When Na2LiTlI4 (Cmmm) is calculated with LDA (remark: doubtful: the cell and its end members may not have kept one structure), the enthalpy of mixing ΔH_mix from the Cmmm end members Na3TlI4 and Li3TlI4 is -11.60 meV/atom.